Crystal & Space group & Theory & Remark & E$_{f}$ [eV per atom] \\
\hline
tetragonal BaPtGaSn$_{2}$ & I4mm & vdW-DF & doubtful: it includes the strain energy of another functional's geometry & -0.6 \\
tetragonal Mg$_{3}$IrAu$_{2}$ & P4/mmm & DFT-PBEsol & - & -0.5 \\
La4Y2Sb3P & Amm2 & DFT-PBEsol & - & -1.1 \\
tetragonal Nb$_{3}$ZnMgIn & I4/mmm & DFT-r2SCAN & - & 0.0 \\